Computed values

1. MgTi2O4 [Fd-3m], -1% uniaxial strain along [001]: r2SCAN meta-GGA density of states within about 0.4 eV of the Fermi level 0.588 states/eV per atom, energy relative to the unstrained cell 0.447 meV/atom, uniaxial stress, positive in tension -1.295 GPa
2. orthorhombic Bi2Ti4Sb5As [Amm2], (010) biaxial strain, ε = -1.2%: DFT-LDA density of states within about 0.4 eV of the Fermi level 0.466 states/eV per atom, energy relative to the unstrained cell 3.844 meV/atom, mean in-plane stress, positive in tension -2.546 GPa
3. monoclinic Ag2Sb2O7 [C2/m]: N12 (remark: doubtful: it relaxed to a cell whose proportions differ from the given one's by over 8%) density of states within about 0.4 eV of the Fermi level 0.342 states/eV per atom
4. orthorhombic Rh3Co3Nb2 [Fmmm]: HSEsol density of states within about 0.4 eV of the Fermi level 0.404 states/eV per atom, energy of mixing from NbRh3 and NbCo3 in the Pm-3m structure 44.07 meV/atom
5. tetragonal HfGd3O [P-4m2]: DFT (PBEsol) density of states within about 0.4 eV of the Fermi level 1.023 states/eV per atom, shear modulus (Hill average) 43.68 GPa, Young's modulus (Hill average) 111.2 GPa, elastic constant C11 124.0 GPa, elastic constant C12 59.96 GPa, elastic constant C13 60.55 GPa
6. tetragonal PdNiPt4Fe6 [I4/mmm]: HSE06 hybrid DFT density of states within about 0.4 eV of the Fermi level 0.417 states/eV per atom, spin polarisation near the Fermi level -54.83 %, largest spin moment on one atom 3.499 μB
7. Ga2Al4N3As3 [Cm], +1.6% uniaxial strain along [100]: TM density of states within about 0.4 eV of the Fermi level 0.077 states/eV per atom
8. orthorhombic NbTa5N6 [Imm2]: HSE06 hybrid DFT density of states within about 0.4 eV of the Fermi level 0.085 states/eV per atom
9. orthorhombic TiHfN [Cmmm]: r2SCAN meta-GGA density of states within about 0.4 eV of the Fermi level 0.439 states/eV per atom, highest zone-centre vibration of the computed cell 597.8 cm⁻¹, energy of mixing from Ti2N and Hf2N in the P42/mnm structure 10.18 meV/atom
10. monoclinic GaNb [P2_1/m]: rMS-RPBEl density of states within about 0.4 eV of the Fermi level 0.304 states/eV per atom
11. Ti3GaC [Pm-3m]: DFT-LDA density of states within about 0.4 eV of the Fermi level 0.627 states/eV per atom
12. orthorhombic Al5NAs4 [Imm2]: AM05 density of states within about 0.4 eV of the Fermi level 0.031 states/eV per atom